Computed values

At the DFT-r2SCAN level, the point defect Mg_{Si} in α-quartz SiO2 (charge -2, atom: O with 1 Si at 1.55 Å and 1 Mg at 1.90 Å, 1.9 Å from the defect) shows a ground-state Bader charge of O of -1.58 e and a Δq_Bader(O) relative to the pristine bulk of 0.04 e.